Q: What does r2SCAN+rVV10 give for Fm-3m YSb(100) on I-4 ZnAl2Te4(100) (remark: this method failed a lab check: work of separation)?
A: The W_sep is 0.279 J/m².

Task: estimate the r2SCAN+rVV10 result for bcc Li (100) on top of tetragonal NbPd₃ (001).
Answer: W_sep 2.58 J/m², shortest interatomic distance across the interface 2.53 Å and contact potential difference (CPD) -1.30 eV

Q: What does r2SCAN+rVV10 give for Pnna GeAsSe(001) on F-43m CdTe(110)?
A: The W_sep is 0.171 J/m², the shortest interatomic distance across the interface is 3.54 Å and the interfacial dipole energy is 0.0275 eV.

Q: What does r2SCAN+rVV10 give for cubic PtAl (100) on top of fcc Au (111)?
A: The W_sep is 2.52 J/m², the shortest interatomic distance across the interface is 2.57 Å and the contact potential difference (CPD) is -0.704 eV.

Task: estimate the r2SCAN+rVV10 result for tetragonal TaO₂ (100) on top of tetragonal Zr₃Si (110).
Answer: W_sep 2.71 J/m², shortest interatomic distance across the interface 1.99 Å and contact potential difference (CPD) 1.50 eV

Task: estimate the r2SCAN+rVV10 result for hexagonal BN (0001) on top of hexagonal BaAgSb (0001).
Answer: W_sep 0.343 J/m², shortest interatomic distance across the interface 3.11 Å and interfacial dipole energy 0.111 eV

Q: What does r2SCAN+rVV10 give for orthorhombic Mg₂SiO₄ (100) on top of tetragonal SnO₂ (101)?
A: The W_sep is 1.95 J/m², the shortest interatomic distance across the interface is 1.97 Å and the interfacial dipole energy is -2.79 eV.

Q: What does r2SCAN+rVV10 give for Fd-3m LaRu2(110) on Pm-3m PrMg(110)?
A: The W_sep is 2.88 J/m², the shortest interatomic distance across the interface is 2.52 Å and the contact potential difference (CPD) is 0.0742 eV.

Q: What does r2SCAN+rVV10 give for scheelite-type CaZnF₄ (001) on top of cubic CaO (100)?
A: The W_sep is 0.895 J/m², the shortest interatomic distance across the interface is 1.96 Å and the interfacial dipole energy is 0.992 eV.

Task: estimate the r2SCAN+rVV10 result for fcc Au (111) on top of β-K₂SO₄ (100) (remark: this method failed a lab check: work of separation).
Answer: W_sep 0.309 J/m²

Q: What does r2SCAN+rVV10 give for L12 VIr₃ (100) on top of fcc Au (100), coincidence cell 2?
A: The W_sep is 4.09 J/m², the shortest interatomic distance across the interface is 2.65 Å and the contact potential difference (CPD) is 0.00853 eV.

Task: estimate the r2SCAN+rVV10 result for a bilayer of BiOBr.
Answer: work of separation W_sep 0.308 J/m², tangential stiffness 25.3 GPa/nm and interlayer gap d_gap (nucleus to nucleus) 2.60 Å